Computed values

r²SCAN+rVV10 shifted to the HSE06 gap predicts that Ac2ONI (I-4m2, No. 119) has a refractive index in the long-wavelength limit of 2.27, an electronic part of the relative permittivity (εel) of 5.16, a refractive index at 589 nm of 2.39, a double refraction at long wavelengths of 0.073, a birefringence at 589 nm of 0.095 and a lowest photon energy with direct absorption coefficient α_dir ≥ 1 μm⁻¹ of 2.52 eV.